Simulation summary

optB88-vdW//rev-vdW-DF2 gives MoO(OH) on the (321) surface of molybdenum (remark: the same calculation in rev-vdW-DF2 missed its lab check) a formation energy (reference species: Mo(s), H$_2$O(g), H$_2$(g)) of -2.97 eV.

r2SCAN meta-GGA predicts that interstitial O in amorphous InGaZnO4 of low density (5.53 g/cm³) (at a site where it rests at charge 0 as a peroxide ion, with O bonded to Zn at 1.96 Å, In at 2.13 Å, and O bonded to In at 2.18 Å, In at 2.24 Å, In at 2.33 Å, Fermi level at the conduction band minimum, against ½O2) (remark: a learned potential made the glass; not checked against measurements, and a related check on crystals missed; a single hole may be bound too weakly; one site in one model; includes a lasting rearrangement of the glass) has an E$_{form}$, charge state -1 of 0.07 eV.